Simulation summary

* MgCdGeO₄ (space group #62), temperature: 300: Boltzmann equation in PET-MAD, on a structure that the potential relaxed and DFT didn't relative coherence contribution to the lattice thermal conductivity at room temperature (BTE, machine-learned potential) 16 %, MLIP-BTE ratio of four-phonon to total scattering for heat-conducting modes at room temperature 7 %, phonon mean free path at which the normalized cumulative κ_L reaches 0.5 (BTE with an MLFF, T = 300 K) 11.9 nm
* NaSi₂P₅ (space group #12), temperature: 300: Boltzmann equation in PET-MAD, on a structure that the potential relaxed and DFT didn't relative coherence contribution to the lattice thermal conductivity at room temperature (BTE, machine-learned potential) 5 %, MLIP-BTE ratio of four-phonon to total scattering for heat-conducting modes at room temperature 14 %, phonon mean free path at which the normalized cumulative κ_L reaches 0.5 (BTE with an MLFF, T = 300 K) 14.4 nm